DFT results

- substitutional N on the Ge/Si site at the PtSi(110)/Si0.5Ge0.5(111) interface, 2D concentration of 1.25×10¹⁴ atoms per cm²: r2SCAN (remark: another sort of site lies lower; an idealized interface; this method failed its lab check) ΔE (substituting for Si in PtSi atomic layer 2, relative to the main interface site) 0.36 eV, interfacial interstitial energy relative to the main interface site -0.97 eV, substitutional impurity energy on the platinum site in the bulk region of PtSi, referenced to the principal interface site 0.52 eV, substitutional impurity energy on the silicon site in the bulk region of PtSi, referenced to the principal interface site 3.68 eV